An O atom (bonded to 2 In and 2 Zn; 3.28 Å from the defect) at two interstitial H from a split H2 (charge 0; as one H on metal and a hydroxyl; the metals nearest to either H are Zn at 1.6 Å, Zn at 2.4 Å, Zn at 2.5 Å, In at 2.6 Å and In at 2.7 Å) in a-In-Zn-O (cation ratio In:Zn = 1:5) was studied in DFT-r2SCAN (remark: not checked against measurements; a learned potential made the glass; includes a lasting rearrangement of the glass; with the core hole its sign may differ), where its O 1s binding energy shift in the initial-state approximation, relative to the O mean in the pristine film equals 0.04 eV and its initial-state chemical shift of the O 1s XPS binding energy from the same atom's defect-free value equals 0.03 eV.

An O atom (bonded to 1 In and 2 Ga; 3.66 Å from the defect) at interstitial H (charge +1; as a hydroxyl; nearest metals Ga at 2.3 Å, Ga at 2.6 Å, Ga at 2.8 Å, Ga at 2.8 Å and Ga at 2.8 Å) in a-In-Ga-O (cation ratio In:Ga = 1:5) was studied in DFT-r2SCAN (remark: not checked against measurements; a learned potential made the glass; without the cell's charged background, about 0.2 eV higher per unit of positive charge; with the core hole its sign may differ), where its O 1s binding energy shift in the initial-state approximation, relative to the O mean in the pristine film equals 0.55 eV and its initial-state chemical shift of the O 1s XPS binding energy from the same atom's defect-free value equals 0.39 eV.

Within DFT-r2SCAN, an O atom (bonded to 2 In and 2 Ga; 3.41 Å from the defect) at interstitial H (charge -1; as H on metal; nearest metals Zn at 1.7 Å, Zn at 1.8 Å, Ga at 3.1 Å, Zn at 3.1 Å and Ga at 3.2 Å) in amorphous In-Ga-Zn-O (In:Ga:Zn = 3:2:1) (remark: not checked against measurements; a learned potential made the glass; usually not the lowest form at this charge; without the cell's charged background, about 0.2 eV higher per unit of positive charge; with the core hole its sign may differ) is found to have an O 1s binding energy shift in the initial-state approximation, relative to the O mean in the pristine film of 0.30 eV and an initial-state chemical shift of the O 1s XPS binding energy from the same atom's defect-free value of 0.06 eV.

An O atom (bonded to 3 Ga; 3.50 Å from the defect) at interstitial H (charge -1; as a hydroxyl; nearest metals Ga at 2.4 Å, Ga at 2.5 Å, Ga at 2.9 Å, Ga at 3.0 Å and Ga at 3.2 Å) in amorphous Ga-Zn oxide (Ga:Zn = 5:1) was studied in DFT-r2SCAN (remark: not checked against measurements; a learned potential made the glass; metals trap two of the electrons; includes a lasting rearrangement of the glass; without the cell's charged background, about 0.2 eV higher per unit of positive charge; with the core hole its sign may differ), where its O 1s binding energy shift in the initial-state approximation, relative to the O mean in the pristine film equals 0.67 eV and its initial-state chemical shift of the O 1s XPS binding energy from the same atom's defect-free value equals 0.08 eV.